Compound, Symmetry, System, Method, Remark, Result
"indium zinc oxide (amorphous, 1 In per 3 Zn)", -, "O atom (neighbours Zn at 1.90 Å (which has 4 O), Zn at 1.91 Å (4 O), Zn at 1.96 Å (4 O), In at 2.17 Å (6 O)), melt-quench model no. 5, without defects", HSE06 ΔSCF on r²SCAN geometries, not checked against measurements; a learned potential made the glass, O 1s binding energy relative to the average for oxygen in the defect-free film 0.52 eV
"gallium zinc oxide (amorphous, 1 Ga per 5 Zn)", -, "O atom (bonded to 4 Zn; 3.75 Å from the defect) at an O vacancy with one H 2.5 Å away (charge -1; as H on metal; the missing O was bonded to 1 Ga and 3 Zn; the metals nearest to the vacant site are Ga at 1.6 Å, Zn at 1.6 Å, Zn at 1.7 Å, Zn at 2.5 Å and Ga at 3.2 Å)", LAK on r²SCAN geometries, "such values missed their lab check; a learned potential made the glass; metals trap two of the electrons, and in HSE06 such forms are almost never as stable as charge +1", ¹⁷O QCC (C_Q) 2.61 MHz
a Si dangling bond (backed by two O and one Si) near the interface of SiO2 on Si0.75Ge0.25(110) strained to Si, -, "1.4 Å into the amorphous SiO2 from interface 1, total charge 0, reaction: Si-F + H2O → Si-OH + HF", HSE06, one path at one site in one model; an end point may not be fully relaxed; not checked against measurements, "activation energy for the reverse reaction, Ea,r 0.98 eV"
hexagonal HfB2 (hafnium boride), "P6/mmm, #191", "vacancy-mediated migration of Zr, on the Hf sublattice, in a pair with one Hf vacancy", RPBE on r²SCAN geometries, not checked against measurements; activation energies built on it missed their lab check, "in-plane migration barrier, (001) plane 6.35 eV; upper bound on the 3D migration barrier 8.68 eV; highest saddle-point energy for solute jumps, relative to the most stable solute–vacancy pair 6.32 eV"
the reaction AlH(CH3)2* → AlH(CH3)* + CH3* on Al-terminated Al3Ta(110) precovered with 7.2 Br per nm², -, 1.4 nm² cell, harmonic transition-state theory on optB88-vdW//rev-vdW-DF2, "the same calculation in rev-vdW-DF2 missed its lab check on clean surfaces' barriers; the layer has a lower arrangement that the search missed; the surface itself rearranges; counts from the reactant's rearranged layer; the top may be too high, as its layer is in a higher form than the reactant's; may include a further rebuilding of the surface; any barrier to entering the layer is left out", log10 of the unblocked reaction probability per gas-surface encounter at 300 °C (no blocking by the layer) -2.7
"Si(110), with one H on each top Si atom", -, "etch step (*Si)(*SiH)SiH2 + H(g) → (*Si)SiH3 + *SiH• (H• breaking the Si-Si chain bond; once the site has reacted with 1 H2), 1.25 nm² cell", r²SCAN+rVV10, not checked against measurements, energy of reaction (infinitely separated reactants to product) -0.95 eV
Ag at the Σ5 (210)[001] symmetric tilt grain boundary in bcc W, -, "substituted for W, areal solute concentration 1.11 atoms/nm²", r²SCAN + Landauer transport, this method missed its lab check on pure metals' clean boundaries; may not be converged, ΔγGB (specific resistance change from the clean GB) 0.13 fΩ m²; AR 1.54 fΩ m²; 1 − T̄ (T̄ = mean electron transmission probability) 56.8 %; Landauer conductance per unit area 0.3683 ×10¹⁵ S/m²
"indium zinc oxide (amorphous, 2 In per 1 Zn)", -, "O atom (bonded to 2 In and 2 Zn; 3.91 Å from the defect) at interstitial H (charge -1; as a hydroxyl; nearest metals In at 2.2 Å, In at 2.5 Å, Zn at 2.5 Å, In at 2.9 Å and Zn at 3.2 Å)", r2SCAN, "not checked against measurements; a learned potential made the glass; it may ionize in a larger cell; metals trap two of the electrons, and in HSE06 such forms are almost never as stable as charge +1; without the cell's charged background, about 0.2 eV higher per unit of positive charge; with the core hole its sign may differ", initial-state O 1s core-level binding energy shift relative to the O average in the defect-free film 0.21 eV; defect-induced initial-state shift in the O 1s binding energy of the same atom 0.07 eV